Simulation summary

Task: estimate the ωB97X-D3(BJ) result for the gas-phase reaction Ru(dmbd)(CO)2 + Si(NH2)4 → RuH(NHSi(NH2)3)(dmbd)(CO)2 (second reactant: a molecular model of an amino group; surface modeled: silicon nitride; dmbd: 2,3-dimethylbutadiene).
Answer: atomic charge of Ru in the first reactant from Hirshfeld population analysis 0.30 e, H–N bond length (reacting bond, second reactant) 1.01 angstrom and Mayer bond order in reactant 2 of the H–N bond involved in the reaction 0.95

Q: What does LAK ΔSCF on r²SCAN geometries give for the metal atom (of those within 4 Å) whose 1s level changes most at an O vacancy (charge +2) in amorphous InGaZnO4 (remark: not checked against measurements; a learned potential made the glass; without the cell's charged background, about 0.2 eV higher per unit of positive charge; some sites include a lasting rearrangement of the glass)?
A: The average In 3d chemical shift for indium bonded to 4 O (8 sites, relative to the mean indium binding energy in the defect-free film) is 0.51 eV, the average In 3d chemical shift for indium bonded to 5 O (13 sites, relative to the mean indium binding energy in the defect-free film) is 0.36 eV, the site-averaged Zn 2p CLS (32 Zn sites, site BE minus mean Zn BE in the defect-free film) is 0.53 eV, the minimum Zn 2p core-level shift (CLS) across 32 Zn sites, referenced to the mean Zn binding energy in the defect-free film is -0.79 eV, the ΔBE(Zn 2p) relative to the Zn mean in the defect-free film (max of 32 Zn sites) is 1.29 eV and the average Zn 2p chemical shift for zinc bonded to 3 O (12 sites, relative to the mean zinc binding energy in the defect-free film) is 0.82 eV.

Q: What does r²SCAN + spin-orbit coupling give for cubic HgTl [Pm3̄m] (r2SCAN lattice parameters and atomic positions)?
A: The product of bulk resistivity and electron mean free path, ρ₀λ, for constant mean free path is 9.03 ×10⁻¹⁶ Ω m².

Task: estimate the a collision-limit estimate on r²SCAN-D4//PBE0-D3(BJ) with Lindemann falloff result for the gas-phase reaction CH3CH(CH3)NCHCHNH → CH3CHCH3 + NHCHCHN (remark: not checked against measurements).
Answer: lg(k_upper / s⁻¹) at 300 °C, 100 Pa of N₂ -5.7

Task: estimate the PBEsol + Boltzmann transport with electron-phonon scattering result for rock-salt ScS [Fm-3m] (remark: the same calculation in r2SCAN missed its lab check).
Answer: resistivity due to electron-phonon scattering at 295 K 25.0 micro-ohm cm and electron mean free path λ at 295 K, from the ρλ product and the phonon-limited resistivity 3.37 nm

Q: What does rev-vdW-DF2 give for SiH3OCH3 adsorbed on Si-terminated TaSi2(10-12) (remark: this method missed its lab check)?
A: The adsorption energy (negative values indicate binding) is -1.19 eV and the formation energy ΔEf with respect to gaseous CH₄, H₂O, SiH₄ and H₂ is -0.71 eV.

Task: estimate the optB86b-vdW result for a 5-layer stack of BN in Ab Ba Ab Ba Ab stacking (sites lettered from the bottom, anions in capitals) (remark: not checked against measurements).
Answer: energy of the valence band top measured from the vacuum level above -5.996 eV and conduction band minimum relative to the top vacuum level -1.759 eV

Task: estimate the r²SCAN-D4//PBE0-D3(BJ) result for the gas-phase reaction Ge(OEt)4 + NH3 → Ge(NH2)(OEt)3 + EtOH (remark: not checked against measurements).
Answer: enthalpy of reaction at 298 K 30.1 kJ mol⁻¹

Q: What does HSE06-D3(BJ)//r²SCAN+rVV10 give for the reaction C2H2N3* + H2O → triazole + OH* at a full inhibitor layer of 1,2,4-triazole (bound by triazole + OH* → C2H2N3* + H2O; 3.4 per nm²) on amorphous SiO₂ surface with an OH density of 4.1 nm⁻² (A = 1.45 nm² per cell) (remark: r2SCAN+rVV10 missed its lab check on layers' densities and losses; one patch of a glass that a learned potential made; the slab has a lower form)?
A: The Ea from the adsorbed state is 0.32 eV, the energy of the transition state with respect to the separated reactants is -0.26 eV, the adsorbed-product state energy with respect to the isolated reactants is -1.00 eV, the reaction energy including product desorption, relative to the separated reactants is -0.33 eV and the energy of desorption of the volatile product is 0.67 eV.

Task: estimate the r2SCAN meta-GGA result for interstitial N segregated to the (101)[010] STGB of the θ phase CuAl₂ (0.92 nm² per solute atom) (remark: not checked against measurements; a lower structure of the clean boundary exists).
Answer: lowest segregation energy relative to an interstitial site in bulk CuAl₂ (negative = favored) -0.52 eV

Task: estimate the HSE06 ΔSCF on r²SCAN geometries result for an O atom (of a hydroxyl; neighbours Zn at 2.03 Å (which has 4 O), In at 2.21 Å (5 O), In at 2.38 Å (7 O); H at 0.969 Å; 0.97 Å from the defect) at an O vacancy holding two H (charge +2; as one H on metal and a hydroxyl; the missing O was bonded to 3 In and 1 Zn; nearest metals Zn at 1.8 Å, In at 2.1 Å, In at 2.4 Å, In at 2.4 Å and Ga at 3.8 Å) in amorphous oxide with a metal composition of In:Ga:Zn = 2:1:1 (remark: a learned potential made the glass; without the cell's charged background, about 0.2 eV higher per unit of positive charge).
Answer: O 1s binding energy relative to the average for oxygen in the defect-free film 1.84 eV

Task: estimate the r²SCAN+rVV10 result for a single Cu adatom on Ru(0001) with Pt in a quarter of its top layer (remark: the program warned about an electronic state; the added element's arrangement is assumed).
Answer: adatom–Ru bond length (shortest) at the lowest-barrier diffusion transition state 2.41 angstrom, zTS − z_top(clean) for the lowest-barrier hop 1.91 angstrom, Bader charge at the saddle point of the lowest-barrier hop 0.18 e and magnitude of the adatom's Hirshfeld spin moment at the transition state of the lowest-barrier hop 0.00 μB